Au3TaSe4 (Imm2) by LDA (remark: doubtful: it includes the strain energy of another functional's geometry) => energy relative to the P-43m order 144.7 meV/atom
NbAu3Te4 (#111) by vdW-DF2 (remark: doubtful: it includes the strain energy of another functional's geometry) => energy relative to the P-43m order 71.33 meV/atom